{"compound": "reaction Ir(EtCp)(cod)* → Ir(cod)* + (EtCp)* on Ir(211) precovered with 7.7 CO per nm²", "system": "1.82 nm² cell, cod: 1,5-cyclooctadiene", "method": "rev-vdW-DF2", "remark": "DFT didn't follow the whole path", "breaking Ir-C bond distance at the TS [Å]": 2.30, "ν_imag of the transition state (magnitude, slab frozen) [cm^-1]": 47, "Q_ads^TS (Bader, net) [e]": 0.68, "ZPVE correction to the forward barrier height [eV]": -0.05}